DFT results

formula	space group	theory	result
Ca2LaAg3 intermetallic	No. 65	r2SCAN meta-GGA	bare intraband plasma frequency ħω_p 4.43 eV; smallest principal Drude plasma energy ħω_p 3.74 eV; lowest plasmon energy 10.31 eV; plasmonic FOM (−Re ε/Im ε) at 633 nm 0.60; αs (opaque sample) 35 %; T_vis of a 10 nm film 45 %
rhodium platinum boride (RhPt3B2)	No. 6	r2SCAN meta-GGA	bare intraband plasma frequency ħω_p 5.29 eV; smallest principal Drude plasma energy ħω_p 4.21 eV; lowest plasmon energy 16.72 eV; αs (opaque sample) 44 %; T_vis of a 10 nm film 27 %; spectral extent of optical hyperbolicity 0.00 eV
strontium calcium zinc silicide (SrCa2Zn2Si2)	No. 166	r2SCAN+rVV10	bare intraband plasma frequency ħω_p 1.57 eV; smallest principal Drude plasma energy ħω_p 1.51 eV; lowest plasmon energy 12.04 eV; αs (opaque sample) 55 %; T_vis of a 10 nm film 28 %; spectral extent of optical hyperbolicity 0.00 eV
Ca3Au4In intermetallic	No. 166	r2SCAN meta-GGA	bare intraband plasma frequency ħω_p 4.59 eV; smallest principal Drude plasma energy ħω_p 4.35 eV; lowest plasmon energy 11.28 eV; plasmonic FOM (−Re ε/Im ε) at 633 nm 0.96; αs (opaque sample) 30 %; T_vis of a 10 nm film 32 %